Calculated properties

When the point defect V_C^{0} in a sheet of Ti2CF2 (45-atom cell) is calculated with DFT-r2SCAN, the WF is 4.6 eV.
We ran DFT-r2SCAN on a (100)-oriented surface of CaCu2As2 [P4/nmm] (8.2 Å film) and found that its WF is 4.3 eV.
When a (110)-oriented surface of Ca4AgCuN2 [Amm2] (4.3 Å film) is calculated with HISS (remark: doubtful), the WF is 3.4 eV.
When a (110)-oriented surface of ScTiIrNi [F-43m] (4.4 Å film) is calculated with rev-vdW-DF2, the WF is 3.8 eV.
When a (001)-oriented surface of Ag8Sn [I4/mmm] (4.1 Å film) is calculated with HISS (remark: doubtful), the WF is 4.2 eV.
We ran DFT-r2SCAN on the (100) surface of Ta2RuPt [I4/mmm] (8.1 Å film) and found that its WF is 4.6 eV.
When a (100)-oriented surface of LaAg2Al2 [P4/nmm] (11.0 Å film) is calculated with r2SCAN+D3(BJ)-ATM, the WF is 3.8 eV.
When a (001)-oriented surface of TaRhP [Pnma] (3.6 Å film) is calculated with r2SCAN+D3(BJ)-ATM, the WF is 4.0 eV.